Simulation summary

Within DFT-PBEsol, Na_Pb (6-fold site) in O4Pb3 in P42/mbc (1 out of 12) is found to have a substitution energy E_sub of 2.5 eV.

Within DFT (r2SCAN), Pd_Fe in α-BiFeO3 (1 out of 6) is found to have a theoretical maximum bandgap in the neighbourhood of the Fermi energy of 0.653 eV and a theoretical energy of the lowest unoccupied state relative to the highest occupied state of 0.000 eV.